Task: estimate the r²SCAN with spin-orbit coupling result for Ca₆CuSn₂N (No. 225) (temperature: 600, doping: 19).
Answer: transport effective mass at an electron density of 10¹⁹ cm⁻³ and 600 K 0.47 m₀, (S²σ)_max for electron doping (CRTA, τ = 10 fs, T = 600 K) 24.8 μW/(cm K²), maximum n-type power factor along the best axis at 600 K (τ = 10 fs) 24.8 μW/(cm K²), hole conductivity effective mass at 600 K and a carrier concentration of 10¹⁹ cm⁻³ 0.83 m₀, maximum p-type power factor at 600 K (τ = 10 fs) 86.8 μW/(cm K²) and peak thermoelectric power factor (PF) for holes along the most favourable axis at 600 K with a constant relaxation time of 10 fs 86.8 μW/(cm K²)